First-principles data

Calculations on CsNaTiO3 [Cmcm] with r2SCAN+rVV10 yield a net magnetic moment μ of 0.00 μB/atom.
Calculations on Bi2GaBa [Cmcm] with r2SCAN yield a net magnetic moment μ of 0.00 μB/atom.
Calculations on Re2N [P-31m] with r2SCAN yield a net magnetic moment μ of 0.00 μB/atom.
With r2SCAN+U, we obtain for Mo3Fe2AgO12 [P-1] a net magnetic moment μ of 0.00 μB/atom.
With r2SCAN+rVV10, we obtain for Sn2Bi2Te5 [P-3m1] a net magnetic moment μ of 0.00 μB/atom.
Calculations on MnLaSrSbO6 [Pc] with r2SCAN+U yield a net magnetic moment μ of 0.00 μB/atom.
With r2SCAN, we obtain for NiV8 [I4/mmm] a net magnetic moment μ of 0.00 μB/atom.
With r2SCAN, we obtain for Ta6SiC3 [P21/m] a net magnetic moment μ of 0.00 μB/atom.